HSE06+D3(BJ) run on Pb4H6Cl10Si4 (space group P-1), -1.2% uniaxial strain along [100] finished: volume per atom = 24.6 Å3/atom
SevenNet-0 (machine-learned potential) run on YAl2Ga6 (space group P6/mmm) finished: volume per atom = 18.5 Å3/atom
HISS run on TiRhPtCu (space group Pmmm), at 6 GPa finished: volume per atom = 13.3 Å3/atom
PET-OMat-S (machine-learned potential) run on Ba2CoNaN (space group P4/mmm) finished: volume per atom = 25.9 Å3/atom